| formula | system | theory | remark | result |
|---|---|---|---|---|
| low-density a-InGaZnO4 (ρ = 5.53 g/cm³) | O atom (bonded to 4 In; 3.26 Å from the defect) at an O vacancy holding two H (charge +2; as one H on metal and a hydroxyl; the missing O was bonded to 2 In and 1 Zn; nearest metals In at 2.1 Å, In at 2.1 Å, Zn at 2.6 Å, Zn at 3.6 Å and Zn at 3.6 Å) | r²SCAN | such values missed their lab check; a learned potential made the glass | nuclear quadrupole coupling constant C_Q of ¹⁷O 2.69 MHz; EFG asymmetry parameter η 0.74 |
| rutile-structured TiO2 with 2 aluminum substituted for titanium and 1 missing oxygen atom per 16 formula units | lowest-energy configuration found, (001) film under +1% biaxial strain, space group Cm | HSE06 on r2SCAN+rVV10 geometries | not checked against measurements; the rutile cell can't hold a distortion that may lower it | theoretical electronic band gap 3.50 eV |
| Ru(0001) (clean surface) | (cyclopentadienyl)tris(dimethylamido)hafnium adsorbed on a full inhibitor layer of bis(dimethylamino)dimethylsilane (bound by SiMe2(NMe2)2 → SiC6H17N2* + ½ H2; 1.9 per nm²), less one molecule per cell,, in-plane cell area 1.57 nm² | transition-state theory on rev-vdW-DF2//r2SCAN+rVV10 | not checked against measurements; with estimated vibrations | activation energy of non-dissociative desorption at 250 °C (Arrhenius) 1.58 eV; base-10 logarithm of the rate constant for desorption of the intact molecule in s⁻¹ at 150 °C 5.0; base-10 logarithm of the rate constant for desorption of the intact molecule in s⁻¹ at 250 °C 8.6; base-10 logarithm of the rate constant for desorption of the intact molecule in s⁻¹ at 350 °C 11.0 |
| gas-phase MoOS fragmenting into MoS and atomic oxygen | - | CCSD(T)//ωB97X-D3(BJ) | not checked against measurements; some of this molecule's thresholds have a large triples correction | bond dissociation energy D_0 6.42 eV |